compound  space group  system  functional  remark  result
TiN  Fm-3m  in compression along [110], other stresses relaxed  DFT (r2SCAN)  past the first instability in r2SCAN  ε_trans along [001] at ε_axial = −26% 1.9 %; ε_trans along [001] at ε_axial = −26.5% 2.0 %; ε_trans along [001] at ε_axial = −27% 2.2 %; ε_trans along [001] at ε_axial = −28% 2.7 %
F/Si(100)-(2×1) with F-Si-Si-F dimers  -  etch step (*Si)2(*SiF)Si• + CH3Cl(g) → (*Si)2(*SiF)SiCl + CH3(g) (the dangling bond taking Cl from CH3Cl), 1.18 nm² cell  r²SCAN+rVV10  -  Si-Cl distance at the transition state (a bond that the reaction forms) 2.33 Å; chlorine–carbon separation in the transition state for the bond that breaks 2.06 Å; lower bound on the imaginary frequency of the transition state 335 cm^-1
gas-phase dissociative ionization e⁻ + GaF3(OMe2) → GaF2(OMe2)⁺ + F + 2 e⁻  -  -  r²SCAN-D4//ωB97X-D3(BJ)  not checked against measurements  thermochemical threshold Eth(0 K) 12.65 eV
an isolated pair of neutral Cl and Co atoms  -  lowest electronic state found, spin-unrestricted  scalar-relativistic r²SCAN  -  ⟨S²⟩ value at R = 0.5 Å 0.00; ⟨S²⟩ value at R = 0.6 Å 0.00; ⟨S²⟩ value at R = 0.7 Å 0.00; ⟨S²⟩ value at R = 0.8 Å 0.00; ⟨S²⟩ value at R = 0.9 Å 0.00; ⟨S²⟩ value at R = 1 Å 2.01
HfZrO4  Pc  Al on Zr's site next to interstitial H, polar orthorhombic phase, Hf and Zr in alternate (001) planes, charge 0, atom: O with 2 Hf at 2.04 to 2.15 Å and 1 Zr at 2.05 Å, 1.8 Å from the defect  PBEsol ΔSCF on r²SCAN geometries  such values missed their lab check  O 1s XPS chemical shift vs. the equivalent site in the defect-free crystal -0.39 eV; ΔEB(O 1s) relative to the perfect-crystal O site average -0.16 eV
Zr(Hf) substitutional point defect at the 180° domain wall with (010) wall plane in FE orthorhombic Pca2_1 HfO2  -  with the tetragonal pattern kept and the polar layers in register, at -1% biaxial strain across the polar axis, charge 0, defect at (0, 0, 0) of the non-polar parent's cell, one defect per 53 Å² of wall, wall moving with oxygen staying in its cation tetrahedron  HSE06 on r²SCAN+rVV10 geometries  not checked against measurements  migration barrier for the domain-wall step through the defect, easier direction 0.153 eV; barrier to the wall stepping through the defect in the less favorable direction 0.175 eV; Ea for domain-wall motion past the defect (overall, easy direction) 0.217 eV; overall migration barrier of the domain wall past the defect in the harder direction 0.217 eV; intrinsic domain-wall motion barrier (no defect) for the same wall area 0.193 eV
vacant O site near the interface of the Hf0.5Zr0.5O2/SiO2 stack on the (001) face of Si  -  4.6 Å into the amorphous Hf0.5Zr0.5O2 from interface 2, the first interface of SiO2 with Hf0.5Zr0.5O2, total charge +1, reaction: H in the O vacancy → the vacancy + H on a nearby anion  HISS  one path at one site in one model; an end point may not be fully relaxed; more than one step, with one saddle converged; the end differs between HSE06 and r2SCAN; not checked against measurements  Ea,rev 0.73 eV
hydroxylated monoclinic ZrO2(-111), with 4.5 bridging OH per nm²  -  reaction OH* + EtOH → OEt* + H2O (EtOH = ethanol), 1.33 nm² cell, gas at 10 Pa  transition-state theory on r²SCAN+rVV10  not checked against measurements; an upper limit  Ea,des of the gaseous product at 250 °C (Arrhenius) 1.24 eV; log10 of the product desorption prefactor in s⁻¹ (250 °C) 16.9; 250 °C desorption rate constant of the gaseous product, as log10(k/s⁻¹) 4.9
bare Ru(0001)  -  tricarbonyl(trimethylenemethane)ruthenium adsorbed on a full inhibitor layer of HCOOH (bound by HCOOH → CHO2* + ½ H2; 7.6 per nm²), less one molecule per cell,, 1.57 nm² cell  r²SCAN+rVV10  the inhibitors move aside, over an unknown barrier  shortest distance from the molecule's O to the surface's Ru 2.20 Å; height of the precursor's Ru relative to the undisturbed layer's topmost non-H atom 2.6 Å; sum of the Bader net atomic charges over the adsorbed molecule -0.03 e
Hf(NEtMe)4 adsorbed on Si0.5Ge0.5(100)-(2×1), with one H on each dimer atom  -  coverage 0.41 per nm², intact  ωB97M-V//r²SCAN+rVV10  not checked against measurements; one random arrangement of the alloy  electronic adsorption energy ΔE_ads, exothermic negative -0.93 eV
the gas-phase abstraction RhCl(CO)2 + SiCl3 → Rh(CO)2 + SiCl4  -  -  ωB97M-V//ωB97X-D3(BJ)  this method missed its lab check on activation energies; the saddle lies below the separated products; part of the path wasn't followed, so the barrier may be higher  transition-state enthalpy at 298 K (relative to the separated reactants, doublet path) -131.4 kJ/mol
amorphous multicomponent oxide with In, Ga and Zn cations in a mole ratio of 1:3:2  -  In atom (bonded to 6 O at 2.07 to 2.41 Å), defect-free, quenched sample 2  HSE06 on r²SCAN geometries  such values missed their lab check, which had only other elements; a learned potential made the glass  ¹¹⁵In quadrupolar coupling constant C_Q -250 MHz